Calculated properties

Compound & Symmetry & Theory & Remark & Lowest optical phonon frequency at Γ (imaginary shown as negative) [cm⁻¹] \\
\hline
AlSb (aluminum antimonide) & #63 & HSE06 hybrid DFT & - & 75.82 \\
Sc$_4$IrPt$_2$Zn & #166 & PET-OMAD-S (machine-learned potential) & - & 56.95 \\
Co$_6$HfTiNbSi$_6$ & #42 & PET-OMat-S (machine-learned potential) & - & 97.77 \\
SrPd2Pb2 & P4/nmm & HSE06 hybrid DFT & - & -29.82 \\
AlSc7N8 & R-3m & SevenNet-0 (machine-learned potential) & - & 72.19 \\
Pb$_3$HgTe$_4$ & #123 & GFN1-xTB (tight binding) & - & 25.40 \\
PbHgSe$_2$ & #12 & MACE-MPA-0 (machine-learned potential) & - & -61.80 \\
TiFe$_2$In & #123 & SevenNet-0 (machine-learned potential) & doubtful: it relaxed to a cell whose proportions differ from the given one's by over 8% & 107.9 \\
FeCu3Ni3 & R3m & EAM (force field) & - & 50.82 \\
NaNi2Ga & P63/mmc & HISS & - & 31.26 \\
AgCu & #11 & EAM (force field) & - & 54.52 \\
Hf$_2$TiRu & #123 & DFT (PBEsol) & - & 87.22 \\
Pt$_4$Cu$_3$ & #146 & PET-MAD-S 1.6 (machine-learned potential) & - & 83.98 \\
Cd2TeCl2 & P-3m1 & DFT-LDA & - & 70.45 \\
CoPtRh$_3$Al$_3$ & #99 & HSE06 hybrid DFT & - & 80.65 \\
NaPdTl$_2$F$_6$ & #139 & SevenNet-0 (machine-learned potential) & - & -35.40 \\
PtRh$_3$Al & #44 & r2SCAN meta-GGA & - & 90.28 \\
Mg$_7$Se$_5$Te$_2$ & #160 & MACE-MPA-0 (machine-learned potential) & - & 22.76 \\
Pb2HfNbO6 & Fm-3m & DFT (PBEsol) & - & -99.09 \\
SrSnS$_2$ & #26 & DFT (PBEsol) & - & 26.21 \\
ZrPt$_6$Cu & #123 & PET-MAD-S 1.6 (machine-learned potential) & - & 73.22 \\
VNO$_2$Cl$_6$ & #65 & MACE-MPA-0+D3(BJ) (machine-learned potential) & - & -394.9 \\
ordered MnSe$_{0.75}$S$_{0.25}$ & #215 & DFT (PBEsol) & not the ground state & 65.30 \\
MgCuP & #129 & HSE06 hybrid DFT & - & 119.5 \\